Simulation summary

According to r2SCAN, against HSE06's band edges, hydrogen in an interstitial position (Hᵢ) in BaTm₂O₄ (space group Pnma) (remark: 4f levels left out) has a donor energy level below the bottom of the conduction band of 1.07 eV, a trap depth of the deepest defect level, relative to the nearest band edge of 1.07 eV, an acceptor level above the VBM of 3.74 eV and a formation energy of interstitial H⁺ with the Fermi level at the valence band maximum (H₂ gas reference) of -1.70 eV.
At the r2SCAN, against HSE06's band edges level, an arsenic substitutional on selenium (As_Se) in NaCaScSe₃ (space group C2/m) shows a donor energy level below the bottom of the conduction band of 2.23 eV, an acceptor level above the VBM of 0.88 eV, a trap depth of the deepest defect level, relative to the nearest band edge of 0.88 eV, a photon energy at the acceptor emission maximum of 1.12 eV and a classical capture barrier of 0.74 eV.
At the r2SCAN, against HSE06's band edges level, an iron substitutional on aluminum (Fe_Al) in Sr₂Al₂S₅ (space group P4₁2₁2) shows a donor energy level below the bottom of the conduction band of 3.87 eV, a trap depth of the deepest defect level, relative to the nearest band edge of 2.00 eV and an acceptor level above the VBM of 2.40 eV.
According to r2SCAN+rVV10, against HSE06's band edges, hydrogen in an interstitial position (Hᵢ) in Be₂SnSiAs₄ (space group P222₁) has a donor energy level below the bottom of the conduction band of 0.82 eV, an acceptor level above the VBM of 0.54 eV, a trap depth of the deepest defect level, relative to the nearest band edge of 0.54 eV and a H⁺ interstitial formation energy at the valence band edge of 1.47 eV.
At the r2SCAN, against HSE06's band edges level, a carbon substitutional on nitrogen (C_N) in HfNH (space group Pnma) shows a donor energy level below the bottom of the conduction band of 0.32 eV, an acceptor level above the VBM of 1.55 eV and a trap depth of the deepest defect level, relative to the nearest band edge of 0.32 eV.
According to r2SCAN+rVV10, against HSE06's band edges, hydrogen in an interstitial position (Hᵢ) in Cu₃PSeS₃ (space group Pmn2₁) has a donor energy level below the bottom of the conduction band of 1.07 eV, an acceptor level above the VBM of 0.81 eV and a trap depth of the deepest defect level, relative to the nearest band edge of 0.81 eV.
At the r2SCAN, against HSE06's band edges level, nickel in an interstitial position (Niᵢ) in Hf₅Ge₂Si₃O₂₀ (space group I4₁/amd) shows a donor energy level below the bottom of the conduction band of 2.93 eV, a trap depth of the deepest defect level, relative to the nearest band edge of 3.43 eV and an acceptor level above the VBM of 5.14 eV.
According to r2SCAN, against HSE06's band edges, hydrogen in an interstitial position (Hᵢ) in Hf₂WO₆F₂ (space group Cmm2) has a donor energy level below the bottom of the conduction band of 1.27 eV, a trap depth of the deepest defect level, relative to the nearest band edge of 1.27 eV and a formation energy of interstitial H⁺ with the Fermi level at the valence band maximum (H₂ gas reference) of -1.96 eV.
At the r2SCAN+rVV10, against HSE06's band edges level, hydrogen in an interstitial position (Hᵢ) in ordered Cd₀.₅Zn₀.₅Te (space group R3m) shows a donor energy level below the bottom of the conduction band of 0.84 eV, an acceptor level above the VBM of 0.85 eV, a trap depth of the deepest defect level, relative to the nearest band edge of 0.84 eV and a H⁺ interstitial formation energy at the valence band edge of 1.27 eV.
At the r2SCAN+rVV10, against HSE06's band edges level, hydrogen in an interstitial position (Hᵢ) in ordered In₀.₂₅Al₀.₇₅Sb (space group Pmm2) shows a donor energy level below the bottom of the conduction band of 1.12 eV, an acceptor level above the VBM of 0.12 eV, a trap depth of the deepest defect level, relative to the nearest band edge of 0.12 eV and a H⁺ interstitial formation energy at the valence band edge of 1.70 eV.
According to r2SCAN, against HSE06's band edges, a lithium substitutional on beryllium (Li_Be) in MgBeHfS₄ (space group Pnma) has a donor energy level below the bottom of the conduction band of 2.06 eV, an acceptor level above the VBM of 0.44 eV and a trap depth of the deepest defect level, relative to the nearest band edge of 0.44 eV.
At the r2SCAN+rVV10, against HSE06's band edges level, interstitial H in Mg3SbN (space group Pm-3m) shows a donor energy level below the bottom of the conduction band of 0.21 eV, an acceptor level above the VBM of 1.22 eV, a trap depth of the deepest defect level, relative to the nearest band edge of 0.21 eV and a H⁺ interstitial formation energy at the valence band edge of 0.81 eV.
At the r2SCAN+rVV10, against HSE06's band edges level, a phosphorus substitutional on sulfur (P_S) in Li₃AgZn₂In₂Al₂S₁₀ (space group P1) shows a donor energy level below the bottom of the conduction band of 1.94 eV, a dopant acceptor ionisation energy from the valence-band edge of 1.51 eV and a trap depth of the deepest defect level, relative to the nearest band edge of 1.30 eV.
At the r2SCAN, against HSE06's band edges level, ruthenium in an interstitial position (Ruᵢ) in SrCa₂O₃ (space group Immm) shows a donor energy level below the bottom of the conduction band of 2.30 eV, an acceptor level above the VBM of 3.86 eV and a trap depth of the deepest defect level, relative to the nearest band edge of 2.46 eV.
According to r2SCAN, against HSE06's band edges, P on S's site in Nd3BeAlSe3S4 (space group P63mc) (remark: 4f levels left out) has a donor energy level below the bottom of the conduction band of 2.34 eV, a dopant acceptor ionisation energy from the valence-band edge of 0.98 eV and a trap depth of the deepest defect level, relative to the nearest band edge of 0.98 eV.
At the r2SCAN, against HSE06's band edges level, silver in an interstitial position (Agᵢ) in double perovskite La₂MgTiO₆ shows a donor energy level below the bottom of the conduction band of 0.56 eV and a trap depth of the deepest defect level, relative to the nearest band edge of 1.58 eV.